First-principles data

With ωB97M-V//r2SCAN+rVV10, we obtain for the reaction Ge2H6(g) + Cl* → GeH3* + GeH3Cl(g) (exchange with a surface group; the two bonds swap partners) at a surface Ge atom on Ge(001) surface with a 2×1 surface unit cell and Cl termination (2.56 nm² supercell) (remark: not checked against measurements) an adsorption energy before reaction (negative if bound) of -0.28 eV, a reaction energy (from the separated reactants to the separated products) of -0.45 eV, a reaction energy (from the separated reactants to the adsorbed products, before desorption) of -0.80 eV and a desorption energy of the gaseous product of 0.35 eV.
With r2SCAN+rVV10, we obtain for the etch step (*O)3Si(OH) + HF(g) → (*O)2SiF(OH) + *OH (HF breaking the Si-O back bond, with a neighbouring group of the surface as the proton's relay) on a-SiO2 with a free-OH surface coverage of 1.4 groups/nm² (initial d(Si-O) = 1.62, 1.64, 1.64, 1.66 Å at the reacting Si, 1.64 Å bond broken, cell area 1.45 nm²) (remark: not checked against measurements; one patch of a glass that a learned potential made; one site of one small amorphous model; the surface is metastable, as it has a lower form) an adsorption energy before reaction (negative if bound) of -0.65 eV and a reaction energy (from the separated reactants to the product, at the best site found) of -2.32 eV.